Simulation summary

Formula; Space group; System; Functional; Remark; Result
K3Au5Tl; Imma, orthorhombic; at the r2SCAN equilibrium geometry, lattice constants ordered a < c < b; PBEsol + Boltzmann transport with a constant relaxation time; the same calculation in r2SCAN missed its lab check on Hall coefficients for a constant mean free path; "ordinary low-field Hall coefficient RH for B ∥ a at 295 K (negative for electrons) -23.1 ×10⁻¹⁰ m³/C; normal Hall coefficient at 295 K (low field along b, negative for n-type conduction) -12.1 ×10⁻¹⁰ m³/C; low-field ordinary Hall coeff. (295 K, B ∥ c, n-type negative) -3.35 ×10⁻¹⁰ m³/C; direction-averaged ordinary low-field Hall coefficient RH at 295 K (negative for electrons) -12.9 ×10⁻¹⁰ m³/C"
alpha-quartz SiO2; P3221; Os on Si's site, charge +1, spin 1/2, about C2 symmetry; HSE06 hybrid DFT; -; "total net spin on oxygen atoms 0.35 electrons; total net spin on osmium atoms 0.63 electrons; total net spin on silicon atoms 0.02 electrons"
solid MgCl2; R-3m; etch reaction MgCl2(s) + 2 PMe3(g) → MgCl2(PMe3)2(g); HSE06-D3(BJ)//r2SCAN+rVV10; only r2SCAN+rVV10 has a lab check's verdict; overall energy of reaction per atom etched 0.53 eV
Al3Sc; Pm-3m, cubic; bound Ar–vacancy pair, with the vacancy on the Al site,; r2SCAN meta-GGA; "not checked against measurements; the small cell strains the interstitial, raising its energy"; "log10 of the vacancy concentration per host atom required to trap 50% of the Ar at 100 °C -49.6; log10 of the vacancy concentration per host atom required to trap 50% of the Ar at 400 °C -27.4; log10 of the vacancy concentration per host atom required to trap 50% of the Ar at 800 °C -17.1"
single O-for-Ni substitution 5.0 Å under the mixed Ni–Si termination of NiSi(010); -; O relaxes to an off-site position, axes chosen so that b < a < c; RPBE on rescaled rev-vdW-DF2 geometries; the same calculation in rev-vdW-DF2 missed its lab check on pure metals; formation energy of substitutional O from gaseous H2O, yielding H2 gas and ferromagnetic bulk Ni 2.68 eV
substitutional Hf at the Ta site 0.8 Å below the Si-terminated TaSi2(10-12) surface; -; -; rev-vdW-DF2; -; "z(Hf) − z(top atoms of clean surface) -0.60 Å; off-center displacement of Hf 0.18 Å; nearest-neighbor Hf–Si distance 2.64 Å; Bader charge on Hf 1.25 e; largest host-lattice atomic displacement u_max 0.13 Å"
beta-Si3N4; P63/m; interstitial Ir, net spin 2 μB at charge +1 and 1 μB at charge 0; HISS; such values missed their lab check; "PL FWHM (0 K, electron capture, initial charge +1) 0.40 eV; 0 K emission peak width (FWHM) for capture of a VBM hole by the 0 charge state 0.48 eV"
HfO2, polar orthorhombic phase (Pca21); -; (111) film at -2% in-plane biaxial strain, single-domain switching via the tetragonal structure; r2SCAN+rVV10; "this method missed its lab check; real films switch at far lower fields"; "intrinsic coercive field for forward switching, from the steepest slope of the energy path 15.7 MV/cm; homogeneous-switching coercive field from the path's steepest slope, backward 15.7 MV/cm"
Ru; -; tantalum–vacancy pair, ground-state configuration along the migration path; DFT (PBEsol); "a rival form or path lies close; this method missed its lab check"; "algebraically smallest eigenvalue of Pij, the elastic dipole tensor (positive if the crystal expands) -3.0 eV; median of the three elastic dipole tensor eigenvalues (positive when the crystal tends to expand) -1.4 eV; elastic dipole tensor, max. principal value (> 0 for expansion) 2.6 eV"
C11b MoSi2 grain boundary (asymmetric, 47°, planes (-3 7 -6)/(-3 1 -6)); -; -; PBEsol + Landauer transport; "the same calculation in r2SCAN missed its lab check on pure metals' clean boundaries; a lower structure may exist; sensitive to the cell, as the crystal has few channels"; "specific resistance (resistance × area) 26.6 fΩ m²; average electron reflection coefficient, incident from the (-3 7 -6) grain 78.0 %; average electron reflection coefficient, incident from the (-3 1 -6) grain 80.3 %; area-normalised Landauer conductance, G/A 0.02980 ×10¹⁵ S/m²"
Ir; Fm-3m, cubic; interstitial fluorine at an intrinsic stacking fault on the (111) plane; RPBE on r2SCAN geometries; not checked against measurements; segregation energy at the lowest-energy site in the fault (negative = bound) -0.088 eV
self-supporting (112)-cut sheet of tetragonal anatase (I41/amd) TiO2 made up of 6 layers of cations; -; surface loading of 3 HF for every 29 Å² of each face; one-shot HSE06 on r2SCAN+rVV10 orbitals and geometries; not checked against measurements; "E_surf (mean of both faces, relative to the crystal and free HF at 0 K) -0.93 J m-2; reaction energy per HF taken up by the bare film (negative if exothermic) -1.086 eV"
amorphous mixed oxide of indium, gallium and zinc in the atomic proportions 2:2:1; -; O atom (bonded to 2 In, 1 Ga and 1 Zn at 1.90 to 2.63 Å), defect-free, melt-quenched sample 6; HSE06 on r2SCAN geometries; "such values missed their lab check; a learned potential made the glass"; nuclear quadrupole coupling constant C_Q of ¹⁷O 4.40 MHz
W(110) slab with a single Cl-for-W substitution at 2.2 Å depth; -; -; BEEF-vdW on rescaled rev-vdW-DF2 geometries; the same calculation in rev-vdW-DF2 missed its lab check on pure metals; "substitution energy of Cl for W (Cl referenced to gas-phase HCl minus ½ H2, W to solid W) 5.01 eV; E_seg (vs. equivalent site 4.4 Å deep, negative when this site is preferred) -0.25 eV"
gas-phase reaction Si(CF3)Cl3 → SiCl3 + CF3; -; -; a collision-limit estimate on ωB97M(2)//PBE0-D3(BJ); not checked against measurements; "log10 k∞ (s⁻¹), upper bound, 200 °C -19.8; log10 k∞ (s⁻¹), upper bound, 300 °C -12.9; log10 k∞ (s⁻¹), upper bound, 400 °C -8.1"
SrNiGe2; Cmcm; r2SCAN structure, axes c < a < b; r2SCAN+SOC + Boltzmann transport with a constant mean free path; "the same calculation in r2SCAN missed its lab check; so anisotropic that a polycrystal's value can lie far from the mean"; "Hall carrier density at 295 K from the absolute value of the average Hall coefficient 6.34 ×10²² cm⁻³; Hall-effect mobility at 295 K per nm of carrier mean free path 0.711 cm²/(V s)"
HfF4(100); -; ligand transfer F* + SiHCl(CH3)2 → Cl* + SiHF(CH3)2, which hands Cl to a top Hf atom (originally bonded to 6 F), 1.52 nm² cell; HSE06-D3(BJ)//r2SCAN+rVV10; r2SCAN+rVV10 missed its lab check on barriers; "barrier height measured from the adsorbed state 0.84 eV; ETS relative to the separated reactants -0.12 eV; activation energy of the reverse reaction, measured from the adsorbed products 0.87 eV; effective activation energy Ea,eff (largest uphill climb from any state to a later one, desorption included) 0.84 eV"
wet-etch step in which aqueous H2O2 breaks the Ge-O bond of the GeO2 cluster model GeCl3-OGeH3 while keeping its own O-O bond; -; plus 3 explicit H2O, etchant conc. 1 M, proceeding associatively; ωB97M-V/C-PCM//B3LYP-D4; this method missed its lab check; "ΔG of the reactant complex vs. separated reactants (25 °C) 33.4 kJ mol⁻¹; G(TS1) − G(separated reactants) for Ge–O formation at 25 °C 48.3 kJ mol⁻¹; G_rel of the 1st intermediate (adduct, T = 25 °C, referenced to separated reactants) 31.8 kJ mol⁻¹; G_rel of the 2nd TS (H transfer, 25 °C, reference: reactants at infinite separation) 51.4 kJ mol⁻¹; Gibbs free energy of the second intermediate (adduct) relative to the separated reactants at 25 °C 48.2 kJ mol⁻¹; free energy of the third activated complex (H transfer) relative to the sum of the individual reactant free energies at 25 °C 55.9 kJ mol⁻¹"
β-Ga2O3 (C2/m) with substitutional Nb_Ga at a concentration of 3.2×10²¹ cm⁻³ (8.33% of Ga sites); -; neutral dopant in a periodic supercell, site coordinated by 6 O, undoped r2SCAN lattice parameters, Cs site symmetry, without SOC; TASK on r2SCAN geometries; "not checked against measurements; dopant states pin the Fermi level, so the carrier count is an estimate"; "theoretical VBM-referenced mean energy of the in-gap impurity band (IB) for majority spin 3.97 eV; theoretical low-energy edge of the spin-majority impurity band (IB) in the forbidden gap, measured from the VB top 3.82 eV; theoretical top of the majority-spin in-gap impurity band relative to the VBM 4.07 eV; filling fraction of the dopant-induced majority-spin band in the gap 100 %; percentage niobium character of the dopant-induced in-gap band in the majority spin channel 82 %; proportion of the impurity-induced majority-spin gap states on the niobium atom's nearest neighbours 9 %"
gas-phase reaction GeCl3(OEt) → GeHCl3 + MeCHO; -; -; ωB97M(2)//PBE0-D3(BJ); not checked against measurements; enthalpy change of the reaction at 298 K 102.9 kJ mol⁻¹
4H-SiC(0001) slab with every top-layer silicon atom terminated by one OH group; -; reaction O-H* + Ru(EtCp)2 → O-Ru(EtCp)* + EtCpH (Ru(EtCp)2 = bis(ethylcyclopentadienyl)ruthenium), 0.98 nm² periodic slab model; ωB97M-V//r2SCAN+rVV10; "not checked against measurements; on the hexagonally stacked one of this polytype's two terraces; the gaseous product is hardly bound there"; ΔE, separated reactants → adsorbed products 1.92 eV
aqueous [Ta(NCS)(OH)4(H2O)]; -; "distorted octahedral, singlet, ligand bound by 1 N; ligand, in any protonation state: thiocyanate"; B3LYP-D4/C-PCM with no outer waters; -; highest vibrational wavenumber in the harmonic approximation 3831 cm-1
isolated Rh adatom on Cu(100); -; -; r2SCAN+rVV10; -; exchange-reaction energy with a surface atom -0.686 eV
gas-phase ligand-exchange reaction AlH(CH3)2 + Zn(C2H5)2 → Al(C2H5)(CH3)2 + ZnH(C2H5); -; -; ωB97X-D3(BJ); -; "Al–H interatomic distance for the bond that reacts in the first reactant 1.59 Å; Mayer bond index for the Al-H bond that reacts in the first reactant 0.94; Hirshfeld charge of Al in the first reactant 0.55 e; Zn–C interatomic distance for the bond undergoing reaction in the second reactant 1.96 Å; Mayer bond order of the second reactant's reacting zinc–carbon bond 0.97; charge on the zinc centre in the second reactant by Hirshfeld partitioning 0.48 e"